{"formula": "tetragonal Fr3Ca2Cl7", "sg": "I4/mmm", "xc": "r2SCAN+rVV10", "Bader partial charge averaged over Fr sites [e]": 0.88, "Bader partial charge averaged over Ca sites [e]": 1.59, "Bader partial charge averaged over Cl sites [e]": -0.83}
{"formula": "orthorhombic Sc3RuZn2", "sg": "Cmmm", "xc": "r2SCAN", "reflectance at 450 nm [%]": 48, "reflectance at 550 nm [%]": 50, "reflectance at 633 nm [%]": 49, "reflectance at 650 nm [%]": 49}
{"formula": "C15 PrPt2", "xc": "r2SCAN", "remark": "metallic, and in good metals electrons carry most of the heat", "B/G ratio": 2.30, "longitudinal sound velocity [km/s]": 4.17, "speed of sound (transverse waves) [km/s]": 2.19, "average sound velocity [km/s]": 2.45, "Debye temperature θD [K]": 270, "minimum lattice thermal conductivity [W/mK]": 0.65}
{"formula": "Hf2NiCu3In2", "sg": "P3m1", "xc": "r2SCAN", "interband part of Im ε(ω) at a photon energy of 0.5 eV": 46, "interband part of Im ε(ω) at a photon energy of 0.75 eV": 34, "interband part of Im ε(ω) at a photon energy of 1 eV": 26, "interband part of Im ε(ω) at a photon energy of 1.25 eV": 21, "interband part of Im ε(ω) at a photon energy of 1.5 eV": 17, "interband part of Im ε(ω) at a photon energy of 2 eV": 21}
{"formula": "tetragonal VNiCuZn", "sg": "P4mm", "xc": "r2SCAN", "V-3d N(EF) per eV per V atom": 1.31, "Ni-3d N(EF) per eV per Ni atom": 0.61, "Cu-3d N(EF) per eV per Cu atom": 0.14, "Zn-3d N(EF) per eV per Zn atom": 0.009}
{"formula": "triclinic Pd7PtCu4", "sg": "P-1", "xc": "r2SCAN", "calculated Eg (with SOC) [eV]": 0.00}
{"formula": "ScMgInAl", "sg": "Pmmm", "xc": "r2SCAN", "incompressibility [GPa]": 70}
{"formula": "La6AuSn2", "sg": "P-62m", "case": "119Sn Mössbauer spectrum", "xc": "r2SCAN", "chemical isomer shift of tin relative to SnO2 or CaSnO3 [mm/s]": 1.88, "ΔEQ(Sn) [mm/s]": -0.29, "electric field gradient Vzz at Sn [×10²¹ V/m²]": 3.49, "(Vxx − Vyy)/Vzz at the Sn site": 0.00}